We ran HSE06 on V_Ga–Te_As in gallium(III) arsenide (in its lowest form at each charge) (remark: it may have changed its form) and found that its ε(-1/-2) − E_VBM at -2% (001) biaxial strain, lowest-energy orientation is 0.466 eV.